Calculated properties

bare C54-TiSi2(001), surface Ti atom (bonded to 8 Si, and to F of the adsorbate; level with the adsorbate-free surface's top heavy atom) beside intact adsorbed SiF2, coverage 0.64 per nm²
functional: r²SCAN on r²SCAN+rVV10 geometries
remark: the thin slab distorts; the surface is metastable, as it has a lower form; a bond of the surface opens
ground-state Bader charge of Ti: 1.33 e
Bader charge on Ti in the core-hole state, including the charge of the hole: 0.93 e